According to one-shot HSE06 on r2SCAN+rVV10 orbitals and geometries, bulk antipolar orthorhombic (Pbca) Hf0.5Zr0.5O2 (remark: not checked against measurements) has an energy relative to the bulk monoclinic (P21/c) phase of 54.8 meV per cation. According to r2SCAN on r2SCAN+rVV10 geometries, bulk non-polar orthorhombic (Pbcn) HfO2 (remark: not checked against measurements) has an energy relative to the bulk monoclinic (P21/c) phase of 92.7 meV per cation.